First-principles data

| crystal | symmetry | case | theory | remark | result |
|---|---|---|---|---|---|
| Ti2AlO4 | Fd-3m | at 6 GPa | GFN1-xTB (tight binding) | - | D(E) averaged from about 0.4 eV below to about 0.4 eV above EF 1.161 states/eV per atom |
| monoclinic As1 In8 P7 | Cm | - | PBE+D3 | doubtful | effective mass of electrons 0.21 m0 |
| rhombohedral Cd1 Mg1 Te2 | R3m | - | SevenNet-l3i5 (machine-learned potential) | - | E_f -0.68 eV atom⁻¹ |
| trigonal S1 Se2 Zn3 | P-3m1 | - | GGA-PBEsol | - | atomic volume 17.5 Å³ per atom |